Calculated properties

## Sr2DyCu2GaO7 (Ima2)
r2SCAN+U results
electrons per atom (filled shells, Ga 4p): 0.8
band centre from the valence band top (filled shells, Ga 4p): -3.27 eV
electrons per atom (filled shells, O 2p): 5.1
band centre from the valence band top (filled shells, O 2p): -2.51 eV